DFT results

Crystal; Space group; Case; Theory; Remark; Result
coherently strained Al0.25Ga0.75N on GaN(0001); -; "Al atom (bonded to 1 H at 1.76 Å and 4 N at 1.93 to 2.00 Å; bonded to the added H; 1.6 Å into the Al0.25Ga0.75N from the interface at the Ga face (0001) of GaN) at interstitial H (charge -1; 2.3 Å into the Al0.25Ga0.75N from the interface at the Ga face (0001) of GaN) in a stack"; HSE06 ΔSCF; "atoms' shifts narrowly missed their lab check; one small model of the interface; the alloy is an ordered stand-in; the frozen core made Al's shifts 12% off in test molecules"; Al 2p core-level shift relative to the mean binding energy inside defect-free Al0.25Ga0.75N -0.59 eV
Al2O3 on Ge(001); -; "Al atom (bonded to 5 O at 1.77 to 2.07 Å; 3.6 Å from the defect's centre; 4.4 Å into the amorphous Al2O3 from the interface) at an O vacancy (charge 0; 3.5 Å into the amorphous Al2O3 from the interface) in a stack"; HSE06 ΔSCF; "atoms' shifts narrowly missed their lab check; one small model of the interface; the frozen core made Al's shifts 12% off in test molecules"; Al 2p core-level shift relative to the same atom in the defect-free structure 0.14 eV
alpha-Al2O3; -; C_O–Cu_i pair, charge -1, atom: Al with 5 O at 1.84 to 2.30 Å and 1 C at 1.86 Å, 1.9 Å from the defect; PBEsol ΔSCF on r²SCAN geometries; such values missed their lab check, which had only other elements; change in aluminum 2p binding energy from its perfect-crystal value -1.61 eV
amorphous Al2O3 on amorphous InGa3Zn2O8; -; "Al atom (bonded to 4 O at 1.71 to 1.86 Å; 1.9 Å from the defect's centre; 0.4 Å into the amorphous InGa3Zn2O8 from the interface) at N on O's site with added H (charge +6; 1.6 Å into the amorphous InGa3Zn2O8 from the interface) in a stack"; r²SCAN ΔSCF on HSE06 geometries; "atoms' shifts narrowly missed their lab check; one small model of the interface; includes a wider rearrangement of the stack; an unsure alignment; a final state kept from drawing electrons into an empty level; the frozen core made Al's shifts 12% off in test molecules; includes this model's interface dipole"; E_B − ⟨E_B⟩ for Al 2p (average taken inside the amorphous Al2O3 without the defect) 1.33 eV
SiO2 on the polar faces of Al0.25Ga0.75N; -; "Al atom (bonded to 4 N at 1.87 to 1.89 Å; 1.9 Å from the defect's centre; 1.4 Å into the Al0.25Ga0.75N from the interface at the N face (000-1) of Al0.25Ga0.75N) at an N dangling bond (backed by two Al and one Ga) (charge 0; spin moment 1 μB; 1.0 Å into the Al0.25Ga0.75N from the interface at the N face (000-1) of Al0.25Ga0.75N) in a stack"; HSE06 ΔSCF; "atoms' shifts narrowly missed their lab check; one small model of the interface; the mean of any spin-split line; the frozen core made Al's shifts 12% off in test molecules"; Al 2p core-level shift relative to the same atom in the defect-free structure -0.02 eV
Al2O3 on (0001)-oriented SiC (4H polytype); -; "Al atom (bonded to 1 H at 1.76 Å and 4 O at 1.78 to 1.96 Å; bonded to the added H; 1.6 Å into the amorphous Al2O3 from the interface at the Si face (0001) of 4H-SiC) at interstitial H (charge -1; 2.8 Å into the amorphous Al2O3 from the interface at the Si face (0001) of 4H-SiC) in a stack"; r²SCAN ΔSCF on HSE06 geometries; "atoms' shifts narrowly missed their lab check; one small model of the interface; includes a wider rearrangement of the stack; atoms move off their sites; the frozen core made Al's shifts 12% off in test molecules"; Al 2p core-level shift relative to the same atom in the defect-free structure -1.12 eV
Al2O3/Si(001) stack; -; "Al atom (bonded to 4 O at 1.74 to 1.84 Å; 2.8 Å from the defect's centre; 2.8 Å into the amorphous Al2O3 from the interface) at an O vacancy (charge +2; 4.3 Å into the amorphous Al2O3 from the interface) in a stack"; HSE06 ΔSCF; "atoms' shifts narrowly missed their lab check; one small model of the interface; includes a wider rearrangement of the stack; an unsure alignment; the frozen core made Al's shifts 12% off in test molecules"; E_B − ⟨E_B⟩ for Al 2p (average taken inside the amorphous Al2O3 without the defect) 0.40 eV
amorphous Al2O3 between Mo(110) electrodes with 6.2 more O per nm²; -; "Al atom (bonded to 4 O at 1.79 to 2.08 Å; 1.9 Å from the defect's centre; 2.9 Å into the amorphous Al2O3 from the electrode's outer plane) at an O vacancy (3.7 Å into the amorphous Al2O3 from the electrode's outer plane) in a stack"; LAK ΔSCF on r²SCAN geometries; "atoms' shifts narrowly missed their lab check; one small model of the interface; the stack has a lower, rebuilt form; a final state screened by an electron from the metal, up to 1 eV under the poorly screened one; the frozen core made Al's shifts 12% off in test molecules"; Al 2p core-level shift relative to the same atom in the defect-free structure -0.60 eV
a-HfO2/a-Al2O3 stack; -; "Al atom (bonded to 3 O at 1.78 to 1.83 Å and 1 Al at 2.66 Å; 1.5 Å from the defect's centre; 4.7 Å into the amorphous Al2O3 from the interface) at an O vacancy (charge 0; 5.1 Å into the amorphous Al2O3 from the interface) in a stack"; HSE06 ΔSCF; "atoms' shifts narrowly missed their lab check; one small model of the interface; the frozen core made Al's shifts 12% off in test molecules"; E_B − ⟨E_B⟩ for Al 2p (average taken inside the amorphous Al2O3 without the defect) -1.09 eV
HfSiO4; I41/amd; Al on Si's site next to interstitial H, charge 0, atom: Al with 4 O at 1.70 to 1.80 Å, part of the defect; r²SCAN ΔSCF; such values missed their lab check, which had only other elements; "Al 2p core-level binding energy shift relative to substitutional Al on the Si site in charge state -1 0.85 eV; Al 2p BE shift due to initial-state effects, relative to the Al-on-Si defect at q = -1 0.81 eV; final-state relaxation contribution to the Al 2p BE shift (reference: Al on the Si sublattice at charge -1) 0.04 eV"
Si3N4 on the polar faces of Al0.25Ga0.75N; -; "Al atom (bonded to 4 N at 1.80 to 2.00 Å; 1.8 Å from the defect's centre; 1.3 Å into the Al0.25Ga0.75N from the interface at the N face (000-1) of Al0.25Ga0.75N) at an N dangling bond (backed by two Al and one Ga) (charge -1; 0.9 Å into the Al0.25Ga0.75N from the interface at the N face (000-1) of Al0.25Ga0.75N) in a stack"; PBEsol ΔSCF on HSE06 geometries; "atoms' shifts narrowly missed their lab check; one small model of the interface; the frozen core made Al's shifts 12% off in test molecules"; "Al 2p core-level shift relative to the mean binding energy inside defect-free Al0.25Ga0.75N -0.37 eV; ΔE_init(Al 2p) relative to the mean binding energy inside defect-free Al0.25Ga0.75N -0.39 eV; core-hole relaxation part of the Al 2p chemical shift with respect to the mean line inside the defect-free Al0.25Ga0.75N 0.02 eV"
a-Al2O3/a-In3GaZn2O8 stack; -; "Al atom (bonded to 5 O at 1.75 to 1.91 Å; 2.3 Å from the defect's centre; 5.3 Å into the amorphous Al2O3 from the interface) at interstitial H (charge +1; 3.6 Å into the amorphous Al2O3 from the interface) in a stack"; r²SCAN ΔSCF on HSE06 geometries; "atoms' shifts narrowly missed their lab check; one small model of the interface; includes a wider rearrangement of the stack; the frozen core made Al's shifts 12% off in test molecules"; E_B − ⟨E_B⟩ for Al 2p (average taken inside the amorphous Al2O3 without the defect) 0.12 eV